Simulation summary

With r²SCAN, we obtain for CoNi7 in Fm-3m (remark: doubtful) a density of states within about 0.2 eV of the Fermi level of 1.041 states/eV per atom. Calculations on SrPdTe in P6̄m2, No. 187 with r²SCAN yield an energy of formation of -1.29 eV/atom. Calculations on LaInF₆ in R3̄, No. 148 with GGA-PBEsol (remark: without LO-TO splitting) yield a top optical phonon of 578 cm-1. With HSE06, we obtain for ZnPbP2 in I-42d an energy of formation of -0.04 eV/atom. With GGA-PBEsol, we obtain for Mg₂CdN₂ in C2/m, No. 12 an energy of formation of -0.35 eV/atom. With GGA-PBEsol, we obtain for MgTi in P-6m2 a resistivity from phonons at 300 K (in the basal plane) of 35.56 μΩ cm, a resistivity from phonons at 300 K (along c) of 541.1 μΩ cm, an electron-phonon coupling constant λ of 0.459 and an electrons' mean free path at 300 K of 5.615 nm. With vdW-DF2, we obtain for SrCa₃S₄ in P4/mmm, No. 123 a volume of 25.9 Å³/atom. Calculations on AlB₄N₅ in I4̄m2, No. 119 with GFN1-xTB (tight binding) yield a lowest optical phonon at the zone centre (negative if imaginary) of 217.2 cm⁻¹. With r²SCAN, we obtain for HfTaSi in P4/nmm, No. 129 a volume of 17.7 Å³/atom. Calculations on InGa₃N₃As in Cm, No. 8 (ε_biax = +3% in the (010) plane) with r²SCAN yield a lowest optical phonon at the zone centre (negative if imaginary) of 78.87 cm⁻¹. Calculations on CaMgPH in R3̄m, No. 166 (ε_biax = -1% in the (112̄0) plane) with HSE06 yield a calculated smallest direct gap of 3.121 eV, an energy relative to the unstrained cell of 1.281 meV/atom and a mean in-plane stress, positive in tension of -1.123 GPa. Calculations on BaSiF6 in Fm-3m (+3% biaxial strain in the (001) plane) with r²SCAN yield a static permittivity of 5.3. Calculations on RhCu₂In in P4/mmm, No. 123 (under uniaxial strain of -1.2% in the [001] direction) with TM yield a calculated band gap of 0.00 eV. With r²SCAN, we obtain for Na₂AgSb in Cmcm, No. 63 (remark: without LO-TO splitting) a top optical phonon of 206 cm-1. With HSE06, we obtain for NaLiRaSnSe₄ in I4̄, No. 82 (+3.6% strain along [001], no Poisson relaxation) a calculated smallest direct gap of 2.991 eV. Calculations on SrAu2Zn in R-3m with r²SCAN yield an energy of formation of -0.61 eV/atom. With r²SCAN+D3(BJ), we obtain for SnPtS₂Se₂ in P3̄m1, No. 164 (ε_biax = +1% in the (0001) plane) (remark: without LO-TO splitting) a top optical phonon of 336 cm-1. With HISS, we obtain for La₂NiZnC in P4/mmm, No. 123 a lowest optical phonon at the zone centre (negative if imaginary) of 40.84 cm⁻¹. Calculations on NiAs-type magnesium selenide (ε_biax = +2% in the (0001) plane) with GGA-PBEsol yield an energy relative to the unstrained cell of 6.192 meV/atom and a mean in-plane stress, positive in tension of 2.756 GPa. Calculations on AgCd₂BO₄ in I4̄2m, No. 121 (cell parameters taken from AgZn₂BO₄) with PET-OMat-S (machine-learned potential) yield a lowest optical phonon at the zone centre (negative if imaginary) of -93.00 cm⁻¹. Calculations on TaPtGa in F-43m with r²SCAN yield a lowest optical phonon at the zone centre (negative if imaginary) of 173.0 cm⁻¹, a mean lattice thermal conductivity at 300 K of 30.11 W/(m K) and a mean lattice thermal conductivity at 300 K with a single isotope of each element of 30.65 W/(m K). With MGGAC, we obtain for Sc₂Se₂Te in R3̄m, No. 166 a mean electron mass of 0.79 m_e. With rVV10, we obtain for AgNCO in P2₁/m, No. 11 (-4.5% strain along [100], no Poisson relaxation) an energy relative to the unstrained cell of 3.625 meV/atom and a uniaxial stress, positive in tension of -1.896 GPa. Calculations on VNbC₂ in I4₁/amd, No. 141 with PET-OMat-S (machine-learned potential) yield a shear modulus (Hill average) of 171.4 GPa, a Young's modulus (Hill average) of 428.7 GPa, an elastic constant C11 of 565.0 GPa, an elastic constant C12 of 145.9 GPa, an elastic constant C13 of 142.1 GPa and an elastic constant C33 of 586.9 GPa.